* hexagonal Hf (space group P6₃/mmc, no. 194), pure shear stress on the (101̄0) plane in the [1̄21̄0] direction: r2SCAN meta-GGA distance between the Hf-Hf neighbours that the load stretches most (at 0% shear strain) 3.194 Å, distance between the Hf-Hf neighbours that the load stretches most (at 1.4% shear strain) 3.214 Å, distance between the Hf-Hf neighbours that the load stretches most (at 3.5% shear strain) 3.246 Å, distance between the Hf-Hf neighbours that the load stretches most (at 7% shear strain) 3.308 Å, distance between the Hf-Hf neighbours that the load stretches most (at 8.8% shear strain) 3.343 Å, distance between the Hf-Hf neighbours that the load stretches most (at 10.5% shear strain) 3.381 Å